DFT results

With DD-PBE0 on HSE06 geometries, we obtain for Taᵢ in α-Al₂O₃ [R3̄c] (charge -1, spin 1, about C1 symmetry, nucleus: O with 4 Al at 1.83 to 1.98 Å, 3.28 Å from the atom with the most spin) (remark: this charge is never the stable one; the ground state is unsure) an isotropic ¹⁷O hyperfine coupling a of -9.72 MHz, an axial ¹⁷O hyperfine coupling b (A∥ = a + 2b) of -1.51 MHz, a quadrupole coupling eQVzz/h of ¹⁷O of 2.16 MHz and a net spin on the atom (in its Voronoi cell) of 0.025 electrons.

Calculations on Ca_Hf–Hᵢ in m-HfO₂ (charge 0, spin 1/2, about C1 symmetry, nucleus: O with 3 Hf at 2.10 to 2.15 Å and 1 O at 2.31 Å, 2.31 Å from the atom with the most spin) with DD-PBE0 on HSE06 geometries (remark: this charge is never the stable one) yield an isotropic ¹⁷O hyperfine coupling a of -50.3 MHz, an axial ¹⁷O hyperfine coupling b (A∥ = a + 2b) of -54.1 MHz, a quadrupole coupling eQVzz/h of ¹⁷O of -5.19 MHz and a net spin on the atom (in its Voronoi cell) of 0.332 electrons.

Calculations on Rh_Zr in m-ZrO₂ (charge 0, spin 1/2, about C1 symmetry, nucleus: O with 1 Rh at 1.97 Å and 2 Zr at 2.17 to 2.21 Å, 1.97 Å from the atom with the most spin) with DD-PBE0 on HSE06 geometries yield an isotropic ¹⁷O hyperfine coupling a of -7.74 MHz, an axial ¹⁷O hyperfine coupling b (A∥ = a + 2b) of -18.5 MHz, a quadrupole coupling eQVzz/h of ¹⁷O of -5.94 MHz and a net spin on the atom (in its Voronoi cell) of 0.108 electrons.